Calculated properties

[r²SCAN+U] Mg2FeWO6 [No. 1]: electric field gradient (EFG) Vzz at iron nuclei = 16.6 ×10²¹ V/m², EFG asymmetry (Fe) = 0.14, electric field gradient (EFG) Vzz at tungsten nuclei = 10.1 ×10²¹ V/m², EFG asymmetry (W) = 0.54
[r²SCAN+rVV10] Na2Au2ThTe4 [No. 12]: formation energy per atom = -0.9 eV per atom
[HSE06 hybrid DFT] CsSi2BO6 [I41/acd]: calculated min. direct gap = 7.17 eV, calculated energy gap including spin-orbit interaction = 7.17 eV
[r²SCAN+rVV10] Sn2SbAs [No. 160]: ε2 at 0.5 eV excluding the intraband (Drude) term = 64, ε2 at 0.75 eV excluding the intraband (Drude) term = 78, ε2 at 1 eV excluding the intraband (Drude) term = 63, ε2 at 1.25 eV excluding the intraband (Drude) term = 60, ε2 at 1.5 eV excluding the intraband (Drude) term = 48, ε2 at 2 eV excluding the intraband (Drude) term = 35